DFT results

YPaO4 [I4_1/amd] was studied in r²SCAN, where its bulk elastic modulus equals 210 GPa.
Sm8ZrPd7Sb16 [I-4m2] was studied in r²SCAN, where its bulk elastic modulus equals 73 GPa.
FeIn31Sn16Se16 [P2] was studied in r2SCAN+rVV10, where its bulk elastic modulus equals 43 GPa.
quadruple perovskite SmCu3Mn4O12 was studied in r²SCAN, where its bulk elastic modulus equals 229 GPa.